{"formula": "Sc6Ga2O (scandium gallium oxide)", "sg": "Fm-3m, #225", "xc": "r2SCAN", "electron-phonon mass enhancement parameter λ": 0.614, "average distance an electron travels between collisions at room temperature [nm]": 2.211}